Calculated properties

Within GFN1-xTB (tight binding), ordered AlAs0.5P0.5 (P-4m2, no. 115) is found to have a volume of 21.4 Å^3/atom.